alpha-Al2O3 (R-3c), C on Al's site next to a vacancy of Al, charge +2, spin 2, about C1 symmetry, nucleus: Al with 6 O at 1.89 to 1.94 Å, part of the defect, 3.69 Å from the atom with the most spin
functional: DD-PBE0 on HSE06 geometries
remark: the ground state is unsure
²⁷Al quadrupolar coupling constant: 3.50 MHz
integrated spin magnetization in the atom's Voronoi volume: 0.000 electrons